DFT results

According to DFT-LDA, trigonal HfZr2Se6 [P-31m] (P-31m configuration, 33% heteroatomic pairs) (remark: doubtful: it includes the strain energy of another functional's geometry) has a formation energy of -1.39 eV per atom.

At the DFT (PBEsol) level, CdHgO2 [P4/nmm] shows a formation energy of -0.64 eV per atom.

According to vdW-DF2, MgY3Sn2 [P4/mmm] has a formation energy of -0.37 eV per atom.

According to RPA@r2SCAN, tetragonal Na2CuCl3 [I4/mmm] has a formation energy of -1.57 eV per atom.

At the optB88-vdW level, tetragonal BaFe2SnO6 [P4/mmm] (remark: doubtful: it includes the strain energy of another functional's geometry) shows a formation energy of -1.88 eV per atom.

According to r2SCAN meta-GGA, antiperovskite Sr3SnO has a formation energy of -1.71 eV per atom.

At the SCAN level, cubic BiNiO3 (bismuth nickelate) [Pm-3m] (remark: doubtful: it includes the strain energy of another functional's geometry) shows a formation energy of -1.04 eV per atom.

At the MACE-MPA-0 (machine-learned potential) level, tetragonal Ag3In4Sn [P4mm] shows a formation energy of 0.01 eV per atom.

According to SevenNet-l3i5 (machine-learned potential), tetragonal Zr5Rh4Co [P4/mmm] has a formation energy of -0.67 eV per atom.

At the DFT (PBEsol) level, HfZrNiCo [F-43m] shows a formation energy of -0.37 eV per atom.

According to DFT-LDA, orthorhombic PbPdPt2O6 [Cmmm] has a formation energy of -1.00 eV per atom.

At the RPA@PBEsol level, rhombohedral Mn2Co4AlGe [R-3m] (remark: doubtful: it includes the strain energy of another functional's geometry) shows a formation energy of -0.27 eV per atom.

According to DFT-LDA, PbMgS2 [Pmmn] has a formation energy of -1.11 eV per atom.

According to r2SCAN meta-GGA, Cu6SnTeS8 [F-43m] has a formation energy of -0.15 eV per atom.

At the DFT (PBEsol) level, tetragonal Yb2NiPdSb2 [P-4m2] shows a formation energy of -0.79 eV per atom.

At the PET-OMAD-S (machine-learned potential) level, rhombohedral Hg2Mg5S4Se3 [R3m] shows a formation energy of -0.99 eV per atom.

At the r2SCAN meta-GGA level, rhombohedral Mg7Se5Te2 [R3m] shows a formation energy of -1.33 eV per atom.

At the SOGGA11 level, orthorhombic VAsSiO [Pmma] shows a formation energy of -0.60 eV per atom.

According to PET-OMAD-S (machine-learned potential), LaSe2 [Pma2] has a formation energy of -1.57 eV per atom.

According to HSE06 hybrid DFT, triclinic CuAgAl2S3Te [P1] (P1 configuration, 50% heteroatomic pairs) has a formation energy of -0.72 eV per atom.

At the SCAN+rVV10 level, Ti3CrGe4 [R-3m] (remark: doubtful: it includes the strain energy of another functional's geometry) shows a formation energy of -0.39 eV per atom.

According to r2SCAN+rVV10, TiZrS2Se2 [P-3m1] has a formation energy of -1.53 eV per atom.

According to r2SCAN meta-GGA, monoclinic RuAsTe [P2_1] has a formation energy of -0.40 eV per atom.

At the mBEEF level, Y2Sb2Te3 [R-3m] (remark: doubtful: it includes the strain energy of another functional's geometry) shows a formation energy of -0.29 eV per atom.

According to DFT (PBEsol), trigonal Sc3As2Te [P-3m1] has a formation energy of -1.39 eV per atom.

According to r2SCAN meta-GGA, monoclinic Hg4SnTe4Se [Cm] has a formation energy of -0.16 eV per atom.

At the r2SCAN meta-GGA level, cubic Li6PSe5Cl [F-43m] shows a formation energy of -1.10 eV per atom.

At the PET-OMat-S (machine-learned potential) level, trigonal ordered MgS0.125Se0.875 [P3m1] shows a formation energy of -1.27 eV per atom.

According to vdW-DF-C09, monoclinic Pd4AuIn [C2/m] has a formation energy of -0.30 eV per atom.

At the r2SCAN meta-GGA level, monoclinic CdGePAs [Pc] shows a formation energy of -0.15 eV per atom.

According to MACE-MPA-0 (machine-learned potential), hexagonal HfTe2 (hafnium ditelluride) [P6_3mc] (remark: doubtful: it includes the strain energy of another functional's geometry) has a formation energy of -0.85 eV per atom.

According to HSE06 hybrid DFT, Mn4FeRu3Ni4In4 [P-43m] has a formation energy of -0.12 eV per atom.